formula  method  remark  segregation energy relative to the most stable site in bulk Rh (negative = favourable) [eV]
Mo diffusion along the Σ5 (001) twist GB in fcc Rh  RPBE  the same calculation in r2SCAN missed its lab check  -0.15